Simulation summary

[PBEsol] PdSi(001) surface (Pmmn), 10.0 Å thick film: mean NN distance = 2.427 Å, slab thickness d between the centres of the outermost atoms = 8.102 Å, shortest interatomic distance = 2.370 Å
[PBEsol] PtPdSi2 (P21/m), (010) surface, 5.3 Å film: mean NN distance = 2.382 Å, slab thickness d between the centres of the outermost atoms = 3.422 Å, shortest interatomic distance = 2.356 Å